## Ni4SnSb in No. 99
hybrid DFT (HSE06) results
enthalpy of formation: -0.15 eV per atom